We ran DFT-r2SCAN on a niobium-on-gallium substitution (NbGa) in CuAu-ordered Ga$_{0.5}$Al$_{0.5}$As (chemically ordered alloy) and found that its shortest Nb–As separation, defect charge +2 is 2.50 Å, its off-center distance of the Nb dopant, charge state +2 is 0.04 Å, its shortest Nb–As separation, defect charge +1 is 2.52 Å, its off-center distance of the Nb dopant, charge state +1 is 0.03 Å, its shortest Nb–As separation, defect charge 0 is 2.55 Å and its off-center distance of the Nb dopant, charge state 0 is 0.03 Å.